Simulation summary

[PBEsol on r²SCAN+rVV10 geometries] perovskite (BaZrO3)_8 containing 4 substitutional Sn at Zr positions, single SQS cell, stress σ = 0, SG P42/mmc, pseudocubic setting with a ≤ b ≤ c (remark: not checked against measurements): average Born effective charge of Sn along the a axis = 4.54 e, bb component of the Born effective charge tensor averaged over Sn sites = 4.54 e, average Born effective charge of Sn along the c axis = 4.57 e, average Born effective charge of O along the a axis = -2.66 e, bb component of the Born effective charge tensor averaged over O sites = -2.66 e, average Born effective charge of O along the c axis = -2.67 e